{"formula": "Ta3RuN", "sg": "Cmcm", "xc": "DFT (r2SCAN)", "average Bader charge of Ta [e]": 1.20, "average Bader charge of Ru [e]": -1.69, "average Bader charge of N [e]": -1.90}
{"formula": "HfZr6Zn", "sg": "Pm-3", "xc": "DFT (r2SCAN)", "average Bader charge of Hf [e]": -0.56, "average Bader charge of Zr [e]": 0.35, "average Bader charge of Zn [e]": -1.55}